DFT results

crystal & functional & distance to the nearest Ti atom (at the step's foot) [Å] & magnitude of its Hirshfeld spin moment (at the step's foot) [μB] \\
\hline
a single Mg adatom at a B step (with a triangular microfacet) of Ti(0001) & DFT-PBEsol & 2.83 & 0.01 \\